Calculated properties

Crystal	Space group	Method	Remark	Hole effective mass (harmonic mean over directions) [mₑ]	Maximum site-projected spin moment [μ_B]
LiFeTi2O6	R3, rhombohedral	vdW-DF-cx+U	not the ground state	1.754	4.278